Computed values

We ran r2SCAN on HfTiTaB6 (P63/mmc) and found that its density is 9.50 g/cm³, its decomposition energy (negative if stable) is 15 meV per atom, its atomization energy per atom is 7.21 eV atom⁻¹ and its density of states at the Fermi level is 0.20 per eV per atom.
We ran r2SCAN on BaNiGe3 (I4mm, No. 107) and found that its density is 6.78 g/cm³, its decomposition energy (negative if stable) is 42 meV per atom, its atomization energy per atom is 4.11 eV atom⁻¹ and its density of states at the Fermi level is 0.35 per eV per atom.
When TaNb3Be2B2 (Pmm2) is calculated with r2SCAN, the density is 8.47 g/cm³, the atomization energy per atom is 6.41 eV atom⁻¹ and the density of states at the Fermi level is 0.42 per eV per atom.
When LaYMn2O6 (Pmc2_1, No. 26) is calculated with r2SCAN+U, the density is 6.04 g/cm³ and the decomposition energy (negative if stable) is 17 meV per atom.
When TiGa (I4_1/amd, No. 141) is calculated with r2SCAN, the density is 5.99 g/cm³, the atomization energy per atom is 4.24 eV atom⁻¹ and the density of states at the Fermi level is 0.65 per eV per atom.
When LiSnS2 (P-3m1, No. 164) is calculated with PBEsol, the density is 4.11 g/cm³ and the density of states at the Fermi level is 0.40 per eV per atom.
We ran r2SCAN+U on CrF2 (P2_1/c, No. 14) and found that its density is 3.36 g/cm³ and its decomposition energy (negative if stable) is 82 meV per atom. In the lab, CrF2 (monoclinic, P21/c) shows a density of 3.79 g/cm³.
We ran r2SCAN+rVV10 on TeO3 (P6322) and found that its density is 6.72 g/cm³, its decomposition energy (negative if stable) is 68 meV per atom and its atomization energy per atom is 3.71 eV atom⁻¹. When TeO3 (amorphous, α) is measured, the density is 5.075 g/cm³ (289 K).
We ran PBE on Fe2Co3 (Pnma, No. 62) and found that its density is 8.40 g/cm³, its decomposition energy (negative if stable) is 28 meV per atom, its atomization energy per atom is 5.00 eV atom⁻¹ and its density of states at the Fermi level is 0.81 per eV per atom.
We ran r2SCAN+rVV10 on Rb3VO(CO3)(O2)2 (Cm, No. 8) and found that its density is 3.56 g/cm³, its decomposition energy (negative if stable) is 47 meV per atom and its atomization energy per atom is 4.76 eV atom⁻¹.
We ran r2SCAN on Zr2CuAl3 (R-3m, No. 166) and found that its density is 5.35 g/cm³, its decomposition energy (negative if stable) is -37 meV per atom, its atomization energy per atom is 4.91 eV atom⁻¹ and its density of states at the Fermi level is 0.52 per eV per atom.
When KCo4O8 (P-1, No. 2) is calculated with r2SCAN, the density is 4.71 g/cm³, the decomposition energy (negative if stable) is 28 meV per atom, the atomization energy per atom is 4.60 eV atom⁻¹ and the density of states at the Fermi level is 0.12 per eV per atom.
We ran PBE on CuFeF6 (R-3, No. 148) and found that its density is 3.58 g/cm³, its decomposition energy (negative if stable) is -38 meV per atom, its atomization energy per atom is 3.75 eV atom⁻¹ and its density of states at the Fermi level is 0.07 per eV per atom.
We ran r2SCAN+U on Ba3LaFeO5 (R3m, No. 160) and found that its density is 5.57 g/cm³ and its decomposition energy (negative if stable) is 138 meV per atom.
When LaGa2Sn2 (P4/nmm, No. 129) is calculated with PBE, the density is 6.51 g/cm³, the decomposition energy (negative if stable) is 204 meV per atom, the atomization energy per atom is 3.44 eV atom⁻¹ and the density of states at the Fermi level is 0.63 per eV per atom.
We ran r2SCAN on Mn4NiSn4 (P6_3/mmc, No. 194) and found that its density is 7.30 g/cm³, its decomposition energy (negative if stable) is 23 meV per atom, its atomization energy per atom is 3.48 eV atom⁻¹ and its density of states at the Fermi level is 0.46 per eV per atom.
When Ca2Ti5O12 (P-1, No. 2) is calculated with r2SCAN, the density is 4.11 g/cm³ and the atomization energy per atom is 6.56 eV atom⁻¹.
When scheelite-type BaWO4 is calculated with r2SCAN, the density is 6.33 g/cm³, the decomposition energy (negative if stable) is -88 meV per atom and the atomization energy per atom is 6.42 eV atom⁻¹. Experimentally, it has a density of 6.4 g/cm³ (tetragonal).
When LiNi3F12 (R3) is calculated with r2SCAN+U, the density is 4.02 g/cm³.
We ran PBE on CrB-type NbB (Cmcm) and found that its density is 7.51 g/cm³, its decomposition energy (negative if stable) is -45 meV per atom, its atomization energy per atom is 7.42 eV atom⁻¹ and its density of states at the Fermi level is 0.25 per eV per atom. When it is measured, the density is 7.5 g/cm³ (theoretical (X-ray) density).
When KCo2Se2 (I4/mmm, No. 139) is calculated with PBE, the density is 5.19 g/cm³, the atomization energy per atom is 3.70 eV atom⁻¹ and the density of states at the Fermi level is 0.74 per eV per atom.
When U3O6F (C2/m, No. 12) is calculated with r2SCAN, the density is 11.26 g/cm³, the decomposition energy (negative if stable) is 17 meV per atom and the atomization energy per atom is 7.07 eV atom⁻¹.
We ran r2SCAN on Cs3Tl2Cd2F13 (I4/mmm, No. 139) and found that its density is 6.32 g/cm³, its decomposition energy (negative if stable) is 50 meV per atom and its atomization energy per atom is 3.44 eV atom⁻¹.
We ran optB86b-vdW on KTe2Cl (Cmcm) and found that its density is 4.30 g/cm³, its decomposition energy (negative if stable) is 118 meV per atom and its density of states at the Fermi level is 0.27 per eV per atom.
When Ta2WB2 (P4/mbm, No. 127) is calculated with PBE, the density is 15.31 g/cm³, the atomization energy per atom is 8.11 eV atom⁻¹ and the density of states at the Fermi level is 0.21 per eV per atom.
When KLiBeF4 (P6_3, No. 173) is calculated with PBE, the density is 2.18 g/cm³, the decomposition energy (negative if stable) is -13 meV per atom and the atomization energy per atom is 4.66 eV atom⁻¹.
We ran r2SCAN on Na2S (C2/c, No. 15) and found that its density is 1.89 g/cm³ and its atomization energy per atom is 2.88 eV atom⁻¹. Experimentally, Na2S (antifluorite, Fm-3m) has a cohesive energy of 207.4 kcal/mol, or 2.998 eV per atom. Experimentally, Na2S (cubic, Fm-3m) has a density of 1.856 g/cm³ (287 K).
We ran PBE on Hf4Os3Pd (Im-3m, No. 229) and found that its density is 16.43 g/cm³, its decomposition energy (negative if stable) is 18 meV per atom, its atomization energy per atom is 7.46 eV atom⁻¹ and its density of states at the Fermi level is 0.39 per eV per atom.
We ran r2SCAN+D4 on MoSe3 (Amm2) and found that its density is 5.25 g/cm³ and its decomposition energy (negative if stable) is 421 meV per atom.
We ran r2SCAN on FeIr2B (Pnma, No. 62) and found that its density is 15.83 g/cm³, its decomposition energy (negative if stable) is 108 meV per atom, its atomization energy per atom is 6.40 eV atom⁻¹ and its density of states at the Fermi level is 0.56 per eV per atom.
We ran r2SCAN on Cs2OsO4 (P-62m, No. 189) and found that its density is 6.12 g/cm³ and its atomization energy per atom is 4.51 eV atom⁻¹.
We ran r2SCAN on CdAs2O6 (P-31m) and found that its density is 5.97 g/cm³, its decomposition energy (negative if stable) is -65 meV per atom and its atomization energy per atom is 4.06 eV atom⁻¹.